## initially clean Cu(111) after adsorption of 13.7 N atoms per nm², reaction N(g) → N(surface), 0.66 nm² surface cell
rev-vdW-DF2//r2SCAN+rVV10 results
remark: r2SCAN+rVV10 missed its lab check; a rebuilt layer, which a real surface needn't reach
mean differential reaction energy over the range from zero to this coverage: -4.05 eV

## hydroxylated rutile SnO2(110), with 4.7 terminal OH and 4.7 bridging OH per nm², after adsorbing 1.6 HF per nm², reaction HF(g) → HF(surface, split or whole), 1.29 nm² cell
rev-vdW-DF2//r2SCAN+rVV10 results
remark: not checked against measurements; sensitive to the slab's thickness
mean differential reaction energy over the range from zero to this coverage: -0.87 eV
mean energy of reaction for raising the coverage from 0.8 per nm² to this value: -0.95 eV

## otherwise bare (10-10) surface of β-Si$_{3}$N$_{4}$ with 13.6 Cl adatoms per nm², reaction HCl(g) → Cl(surface) + 1/2 H2(g), 1.32 nm² surface cell
r2SCAN+rVV10 results
remark: not checked against measurements; a rebuilt layer, which a real surface needn't reach
mean differential reaction energy over the range from zero to this coverage: -0.02 eV

## initially bare amorphous Al$_{2}$O$_{3}$ surface at an adsorbed HF coverage of 7.2 nm⁻², reaction HF(g) → HF(surface, split or whole), 1.11 nm² surface cell
HSE06//r2SCAN+rVV10 results
remark: not checked against measurements; a rebuilt layer, which a real surface needn't reach; one patch of a glass that a learned potential made
mean differential reaction energy over the range from zero to this coverage: -1.46 eV
mean energy of reaction for raising the coverage from 5.4 per nm² to this value: -1.11 eV

## hydroxylated anatase TiO2(001), with 4.7 terminal OH per nm², after replacing 1.6 OH per nm² by Cl, reaction OH(surface) + HCl(g) → Cl(surface) + H2O(g), 1.28 nm² cell
RPBE//r2SCAN+rVV10 results
remark: not checked against measurements
mean differential reaction energy over the range from zero to this coverage: -0.09 eV
mean energy of reaction for raising the coverage from 0.8 per nm² to this value: -0.03 eV

## slab of Si$_{0.5}$Ge$_{0.5}$(100)-(2×1) with each dimer atom's dangling bond saturated by one H and a further 1.6 O atoms adsorbed per nm², reaction 1/2 O2(g) → O(surface), 1.23 nm² surface cell
HSE06//r2SCAN+rVV10 results
remark: r2SCAN+rVV10 missed its lab check on metals; a rebuilt layer, which a real surface needn't reach; one random arrangement of the alloy
mean differential reaction energy over the range from zero to this coverage: -3.49 eV
mean energy of reaction for raising the coverage from 0.8 per nm² to this value: -3.56 eV

## NiAl(110) + 1.1 O/nm² (adsorbed on the bare surface), reaction 1/2 O2(g) → O(surface), 0.92 nm² surface cell
rev-vdW-DF2//r2SCAN+rVV10 results
remark: r2SCAN+rVV10 missed its lab check
mean differential reaction energy over the range from zero to this coverage: -3.18 eV

## initially clean Mo(100) after adsorption of 30.3 F atoms per nm², reaction 1/2 F2(g) → F(surface), 0.79 nm² surface cell
rev-vdW-DF2//r2SCAN+rVV10 results
remark: r2SCAN+rVV10 missed its lab check; a rebuilt layer, which a real surface needn't reach; its electronic state is in doubt; r2SCAN+rVV10's magnetism here may be an artefact
mean differential reaction energy over the range from zero to this coverage: -3.47 eV
mean energy of reaction for raising the coverage from 20.2 per nm² to this value: -3.05 eV

## InP(110) + 10.9 F/nm² (adsorbed on the bare surface), reaction HF(g) → F(surface) + 1/2 H2(g), 1.47 nm² surface cell
r2SCAN+rVV10 results
remark: this method missed its lab check on metals; a rebuilt layer, which a real surface needn't reach
mean differential reaction energy over the range from zero to this coverage: -0.74 eV

## bixbyite-type In$_{2}$O$_{3}$(111) with 10.1 HBr per nm² adsorbed on the clean surface, reaction HBr(g) → HBr(surface, split or whole), 1.78 nm² surface cell
rev-vdW-DF2//r2SCAN+rVV10 results
remark: not checked against measurements; a rebuilt layer, which a real surface needn't reach
mean differential reaction energy over the range from zero to this coverage: -1.33 eV
mean energy of reaction for raising the coverage from 6.8 per nm² to this value: -0.74 eV

## initially clean Ru(0001) after adsorption of 4.0 Br atoms per nm², reaction Br(g) → Br(surface), 0.76 nm² surface cell
r2SCAN+rVV10 results
remark: this method missed its lab check
mean differential reaction energy over the range from zero to this coverage: -3.94 eV

## mixed H/Cl-terminated Si(100)-(2×1), made from the one-H-per-dimer-atom surface by replacing 0.8 H per nm² with Cl, reaction H(surface) + HCl(g) → Cl(surface) + H2(g), 1.18 nm² surface cell
HSE06//r2SCAN+rVV10 results
remark: r2SCAN+rVV10 missed its lab check on metals
mean differential reaction energy over the range from zero to this coverage: -0.66 eV

## HCl-covered MgO(100) (0.7 HCl/nm², initially bare), reaction HCl(g) → HCl(surface, split or whole), 1.41 nm² surface cell
r2SCAN+rVV10 results
remark: not checked against measurements
mean differential reaction energy over the range from zero to this coverage: -1.36 eV

## initially bare Ir(111), after adsorbing 11.8 Cl per nm², reaction 1/2 Cl2(g) → Cl(surface), 0.76 nm² cell
r2SCAN+rVV10 results
remark: this method missed its lab check; a rebuilt layer, which a real surface needn't reach
mean differential reaction energy over the range from zero to this coverage: -1.50 eV
mean energy of reaction for raising the coverage from 7.9 per nm² to this value: -0.75 eV

## (-111) surface of monoclinic ZrO$_{2}$, bare at first, after ligand exchange of 3.0 O per nm² at a ratio of 2 Cl per O, reaction O(surface) + 2 HCl(g) → 2 Cl(surface) + H2O(g), 1.33 nm² surface cell
r2SCAN+rVV10 results
remark: not checked against measurements
mean differential reaction energy over the range from zero to this coverage: -1.86 eV
mean energy of reaction for raising the coverage from 1.5 per nm² to this value: -1.38 eV

## TiN(100) + 5.6 F/nm² (adsorbed on the bare surface), reaction F(g) → F(surface), 0.71 nm² surface cell
rev-vdW-DF2//r2SCAN+rVV10 results
remark: not checked against measurements
mean differential reaction energy over the range from zero to this coverage: -5.38 eV

## initially bare Al(110), after adsorbing 4.4 S per nm², reaction S(g) → S(surface), 0.90 nm² cell
RPBE//r2SCAN+rVV10 results
remark: r2SCAN+rVV10 missed its lab check; a rebuilt layer, which a real surface needn't reach
mean differential reaction energy over the range from zero to this coverage: -4.53 eV

## HfO$_{2}$(-111) (monoclinic, initially bare) after O → S substitution at 0.8 nm⁻², reaction O(surface) + 1/2 S2(g) → S(surface) + 1/2 O2(g), 1.31 nm² surface cell
RPBE//r2SCAN+rVV10 results
remark: not checked against measurements
mean differential reaction energy over the range from zero to this coverage: 1.34 eV

## HF/α-MoO$_{3}$(010) adsorption system (1.5 molecules nm⁻², initially clean surface), reaction HF(g) → HF(surface, split or whole), 1.29 nm² surface cell
(RPA+rSE)@PBEsol//r2SCAN+rVV10 results
remark: not checked against measurements; rSE may overbind here; the slab may be too thin
mean differential reaction energy over the range from zero to this coverage: -0.36 eV

## initially bare amorphous InGaZnO4, after replacing 6.0 O per nm² by 2 F each, reaction O(surface) + 2 HF(g) → 2 F(surface) + H2O(g), 1.16 nm² cell
RPA@PBEsol//r2SCAN+rVV10 results
remark: not checked against measurements; one patch of a glass that a learned potential made
mean differential reaction energy over the range from zero to this coverage: -1.62 eV

## (0001) surface of 4H-polytype SiC after Cl displaces 3.1 OH per nm² from an adlayer of one OH on each top Si, reaction OH(surface) + HCl(g) → Cl(surface) + H2O(g), 0.98 nm² surface cell
(RPA+rSE)@PBEsol//r2SCAN+rVV10 results
remark: r2SCAN+rVV10 missed its lab check on metals; on the hexagonally stacked one of this polytype's two terraces; the starting surface has a lower form
mean differential reaction energy over the range from zero to this coverage: 0.42 eV

## initially clean Ag(100) after adsorption of 9.0 Cl atoms per nm², reaction HCl(g) → Cl(surface) + 1/2 H2(g), 1.33 nm² surface cell
RPBE//r2SCAN+rVV10 results
remark: r2SCAN+rVV10 missed its lab check; a rebuilt layer, which a real surface needn't reach
mean differential reaction energy over the range from zero to this coverage: -0.14 eV

## initially clean Au(100) after adsorption of 8.9 Br atoms per nm², reaction HBr(g) → Br(surface) + 1/2 H2(g), 1.34 nm² surface cell
rev-vdW-DF2//r2SCAN+rVV10 results
remark: r2SCAN+rVV10 missed its lab check; a rebuilt layer, which a real surface needn't reach
mean differential reaction energy over the range from zero to this coverage: -0.48 eV

## initially clean Ni(111) after adsorption of 14.4 Cl atoms per nm², reaction 1/2 Cl2(g) → Cl(surface), 0.62 nm² surface cell
r2SCAN+rVV10 results
remark: this method missed its lab check; a rebuilt layer, which a real surface needn't reach; its electronic state is in doubt
mean differential reaction energy over the range from zero to this coverage: -1.72 eV
mean energy of reaction for raising the coverage from 9.6 per nm² to this value: -1.10 eV

## hydroxylated wurtzite ZnO(0001), with 5.6 bridging OH per nm², after adsorbing 0.9 HF per nm², reaction HF(g) → HF(surface, split or whole), 1.08 nm² cell
r2SCAN+rVV10 results
remark: not checked against measurements; a rebuilt layer, which a real surface needn't reach; the polar slab has an unscreened field
mean differential reaction energy over the range from zero to this coverage: -1.78 eV

## initially clean Pt(111) after adsorption of 1.2 I atoms per nm², reaction HI(g) → I(surface) + 1/2 H2(g), 0.80 nm² surface cell
RPBE//r2SCAN+rVV10 results
remark: r2SCAN+rVV10 missed its lab check; r2SCAN+rVV10's magnetism here may be an artefact
mean differential reaction energy over the range from zero to this coverage: -1.14 eV

## diamond(100)(2×1) + 15.8 O/nm², adsorbed on the bare symmetric-dimer surface, reaction 1/2 O2(g) → O(surface), 1.01 nm² surface cell
rev-vdW-DF2//r2SCAN+rVV10 results
remark: r2SCAN+rVV10 missed its lab check on metals; a rebuilt layer, which a real surface needn't reach; r2SCAN+rVV10's magnetism here may be an artefact
mean differential reaction energy over the range from zero to this coverage: -2.93 eV
mean energy of reaction for raising the coverage from 7.9 per nm² to this value: -3.03 eV